crystal & symmetry & method & result \\
\hline
CrCuF$_6$Sr & No. 139 & r2SCAN+U & magnetization M 0.33 Bohr magnetons per atom \\
O$_8$ReRu$_2$W(101) & No. 34 & r2SCAN & surface formation energy 1.61 J m-2 \\
HfPZn & No. 11 & r2SCAN+rVV10 & volume per atom 16.8 Å^3/atom \\
CaMoSrTe$_4$ & No. 55 & r2SCAN & largest atom-resolved magnetic moment 2.09 μ_B; magnetization 0.11 T; magnitude of the spin polarization at the Fermi level 73 %; FM stabilisation energy against the most favourable competing order 10 meV per magnetic atom \\
Ge$_2$Sb$_5$Sn$_2$ & No. 160 & r2SCAN+rVV10 & calculated band-gap energy 0.00 eV \\
BaLa$_2$SnTe$_2$ & No. 15 & r2SCAN & bulk elastic modulus 40 GPa \\
InNi$_3$P$_5$ & No. 6 & r2SCAN+rVV10 & E$_f$ -0.38 eV per atom \\
Ca$_5$P$_4$V & No. 12 & r2SCAN & volume per atom 24.8 Å^3/atom \\